Computed values

PET-OMat-S (machine-learned potential) run on tetragonal ordered Cs0.5Rb0.5Cl (P4/mmm, no. 123) finished: C44 = 4.54 GPa, ν_VRH = 0.284, aggregate compressional wave velocity V_P = 2.771 km/s, transverse acoustic velocity v_T in polycrystalline form = 1.522 km/s, Debye temperature (elastic) = 146.1 K